Calculated properties

When bismuth antimonide (R3m) (under biaxial strain of +4.5% in the (11-20) plane, other dimensions fixed) is calculated with DFT (PBE), the strain energy is 27.96 meV atom⁻¹ and the mean in-plane stress (negative in compression) is 2.587 GPa.
When KNaSbNbO<sub>6</sub> (F-43m) is calculated with DFT (PBE), the lowest optical phonon frequency at Γ (imaginary shown as negative) is -33.26 cm-1, the relative permittivity ε<sub>r</sub> (electronic contribution, averaged over directions) is 4.751, the directionally averaged long-wavelength refractive index is 2.180 and the refractive index difference n<sub>e</sub> − n<sub>o</sub> is 0.000.